antipolar Pbca-HfO$_2$ with 6.25% of the host cations replaced by lanthanum and 1.56% of the oxygen sites left vacant to compensate, clamped to the polar phase's (111) plane at +1% biaxial strain, in its own lowest orientation, one quasi-random Hf30La2O63 cell; r²SCAN+rVV10; effective coordination number of La: 6.6; average bond distance of La to its bonded neighbors: 2.398 Å; effective coordination number of Hf: 6.7; average bond distance of Hf to its bonded neighbors: 2.139 Å; effective coordination number of O: 3.4; average bond distance of O to its bonded neighbors: 2.143 Å